Computed values

* Ni2Si3Ti [R3m, #160]: PBEsol E_form -0.57 eV/atom
* ordered Cs2AuAs0.5P0.5 [Amm2, #38]: PBEsol E_form -0.48 eV/atom